1. amorphous Al2O3 surface with an OH density of 7.2 nm⁻², reaction [C4H12NSi]* + Mo(MeCp)(CO)2(NO) → [C4H12NSi]Mo(MeCp)(CO)(NO)* + CO (Mo(MeCp)(CO)2(NO) = dicarbonyl(methylcyclopentadienyl)(nitrosyl)molybdenum) at a full inhibitor layer of bis(dimethylamino)dimethylsilane (bound by SiMe2(NMe2)2 + H* → SiC4H12N* + C2H7N; 1.8 per nm²), surface cell area 1.11 nm²: optB88-vdW//r2SCAN+rVV10 (remark: not checked against measurements; an unconfirmed saddle; one patch of a glass that a learned potential made; the slab has a lower form) transition-state energy relative to the separated reactants 1.14 eV, energy barrier with respect to the adsorbed state 1.97 eV
2. alpha-cristobalite SiO2 (101) surface, single silanol coverage 4.9 /nm², reaction Hf-O-H* + ZrCl4 → Hf-O-ZrCl3* + HCl (next cycle's ligand exchange; following O-H* + HfCl4 → O-HfCl3* + HCl and then O-HfCl3* + H2O → O-HfCl2(OH)* + HCl and then O-HfCl2(OH)* + H2O → O-HfCl(OH)2* + HCl and then O-HfCl(OH)2* + H2O → O-Hf(OH)3* + HCl; the grafted Hf is bonded to one O and one OH of the surface), 1.63 nm² supercell: rev-vdW-DF2//r2SCAN+rVV10 (remark: r2SCAN+rVV10 missed its lab check on barriers; a lower path may exist) transition-state energy relative to the separated reactants -0.58 eV, backward barrier from the adsorbed products 0.01 eV
3. amorphous Si3N4 film surface with NH2 and NH site densities of 4.3 and 4.3 nm⁻², respectively, reaction Mo(CO)6 → Mo(CO)5* + CO at a full inhibitor layer of HCOOH (bound by HCOOH + NH2* → CHO2* + NH3; 4.3 per nm²), surface cell area 1.16 nm²: rev-vdW-DF2//r2SCAN+rVV10 (remark: not checked against measurements; an unconfirmed saddle; its edge-sharing tetrahedra may be unusually reactive; one patch of a glass that a learned potential made; the slab has a lower form) transition-state energy relative to the separated reactants 0.92 eV, energy barrier with respect to the adsorbed state 1.39 eV, ETS(inhibited) − ETS(uninhibited), each at its best site 0.26 eV
4. TiN(111), with a full layer of NH in the places of the next N, reaction N-H* + RuO4 → N-RuO3(OH)*, 0.93 nm² cell: rev-vdW-DF2//r2SCAN+rVV10 (remark: r2SCAN+rVV10 missed its lab check on barriers; a structure isn't fully relaxed) transition-state energy relative to the separated reactants -1.18 eV
5. bare W(110), reaction [C5H7O2]* + Mo(NMe2)4 → NMe2* + [C5H7O2]Mo(NMe2)3* (Mo(NMe2)4 = tetrakis(dimethylamido)molybdenum) at a full inhibitor layer of acetylacetone (enol) (bound by Hacac → C5H7O2* + ½ H2; 2.7 per nm²), less one molecule per cell,, 1.48 nm² cell: r2SCAN+rVV10 (remark: not checked against measurements; from a constrained structure, not a true saddle) transition-state energy relative to the separated reactants 1.38 eV, energy barrier with respect to the adsorbed state 2.52 eV
6. amorphous HfO2 surface with an OH density of 6.7 nm⁻², reaction [C4H10O3P]* + Ru(tmm)(CO)3 → [C4H10O3P]Ru(tmm)(CO)2* + CO (Ru(tmm)(CO)3 = tricarbonyl(trimethylenemethane)ruthenium) at a full inhibitor layer of butylphosphonic acid (bound by BuPO3H2 + OH* → PC4H10O3* + H2O; 3.3 per nm²), less one molecule per cell,, surface cell area 1.19 nm²: rev-vdW-DF2//r2SCAN+rVV10 (remark: not checked against measurements; an unconfirmed saddle; one patch of a glass that a learned potential made) transition-state energy relative to the separated reactants 1.09 eV, energy barrier with respect to the adsorbed state 1.84 eV
7. pristine Cu(111), reaction HfI4 → HfI3* + I* at a full inhibitor layer of butanethiol (bound by BuSH → C4H9S* + ½ H2; 6.1 per nm²), less one molecule per cell,, surface cell area 1.48 nm²: rev-vdW-DF2//r2SCAN+rVV10 (remark: not checked against measurements; includes a rearrangement of the surface; the inhibitors move aside, over an unknown barrier; the top may be a constrained point on the way into the layer) transition-state energy relative to the separated reactants 0.71 eV, ETS(inhibited) − ETS(uninhibited), each at its best site 2.68 eV
8. methyl-terminated OSG (SiCOH) with Me/Si ≈ 0.67 (Si27C18O45H54 cell), reaction Si-O + H2 → Si-H + H-O of one molecule with one Si-O bond, site selected as typical, Si–O distance 1.64 Å, first shell of 3 O and 1 C for the attacked Si and 2 Si for the leaving O, Si–O–Si = 134°: rev-vdW-DF2 on r2SCAN+rVV10 geometries (remark: barely checked against measurements; the glass is a bond-switching model; probably about 0.2 eV too low, to judge by coupled cluster on molecules) ΔE‡ (relative to the separated gas molecule and glass) 2.63 eV, barrier to reaction from the molecule's energetically most favourable state beside the bond 2.73 eV
9. bare Ru(0001), reaction RuO4 → RuO3* + O* at a full inhibitor layer of pivalic acid (bound by tBuCOOH → C5H9O2* + ½ H2; 3.8 per nm²), 1.57 nm² cell: r2SCAN+rVV10 (remark: not checked against measurements; from a constrained structure, not a true saddle; the inhibitors move aside, over an unknown barrier) transition-state energy relative to the separated reactants -4.75 eV, energy barrier with respect to the adsorbed state 0.04 eV, ETS(inhibited) − ETS(uninhibited), each at its best site 0.51 eV